First-principles data

Compound & Space group & Case & Method & Remark & Conduction-band effective mass [m0] \\
\hline
AlFPbS$_{2}$ & P4/mmm & - & revPBE & - & 0.14 \\
O$_{2}$Zr & C2/m & - & DFT (PBE) & - & 2.33 \\
ordered Sn$_{0.2}$Si$_{0.8}$C & P3m1 & - & WC & - & 0.38 \\
Hf$_{2}$O$_{6}$Ti & P-3m1 & in the Hf$_{2}$ZrO$_{6}$ lattice & PW91 & - & 2.35 \\
AlBa$_{2}$O$_{6}$Ta & P4/mmm & - & DFT (PBEsol) & - & 0.42 \\
ordered W$_{0.5}$Mo$_{0.5}$S$_{2}$ & P-6m2 & biaxial ε$_{∥}$ = -3%, (0001) plane & optB88-vdW & - & 0.46 \\
B$_{5}$InN$_{6}$ & P-62m & - & DFT-LDA & - & 0.94 \\
AgORb & I4/mmm & biaxial ε$_{∥}$ = -1.5%, (100) plane & GLLB-SC & - & 0.63 \\
GaInS$_{3}$ & C2/m & biaxial ε$_{∥}$ = -0.5%, (001) plane & r2SCAN meta-GGA & - & 0.15 \\
C$_{2}$HfSi & P6$_{3}$mc & - & rVV10 & - & 0.34 \\
In$_{3}$O$_{6}$Sc & R3 & - & LAK & - & 0.29 \\
ordered W$_{0.5}$Mo$_{0.5}$Se$_{2}$ & P-6m2 & biaxial ε$_{∥}$ = +2%, (0001) plane & GLLB-SC & - & 0.68 \\
CO$_{4}$Ti & F-43m & - & DFT (PBE) & - & 2.58 \\
InNaO$_{2}$ & R-3m & biaxial ε$_{∥}$ = +1.6%, (0001) plane & GLLB-SC & - & 0.37 \\
Cd$_{6}$S$_{2}$SeTe$_{3}$ & Cm & biaxial ε$_{∥}$ = +2%, (001) plane & DFT-LDA & - & 0.06 \\
NbO$_{5}$V & Pm & biaxial ε$_{∥}$ = +0.8%, (001) plane & DFT (PBEsol) & doubtful & 1.00 \\